## TiNb$_2$TaC$_4$ in P4/mmm, molybdenum incorporated on the tantalum sublattice, on 1 of 4 sublattice sites
r2SCAN results
lattice constant a: 4.435 Å
lattice constant c: 4.439 Å
mean distance from the doped site to its 6 nearest neighbours: 2.233 Å
change in volume per atom: -0.456 %

## Pb$_5$Sn$_3$SSe$_7$ in Pm, neutral selenium-on-lead antisite defect (site 2 of 5), 32-site supercell
r2SCAN results
calculated widest gap near the Fermi level: 0.476 eV
calculated gap between filled and empty levels: 0.476 eV

## RhPd$_5$(010) slab in Cmmm, 11.6 Å thick
r²SCAN+D3(BJ)-ATM results
calculated band gap: 0.0 eV

## SnGe$_{14}$Si in R3m, neutral germanium-site vacancy (site 1 of 14), 48-site supercell
vdW-DF3-opt1 results
calculated gap between filled and empty levels: 0.000 eV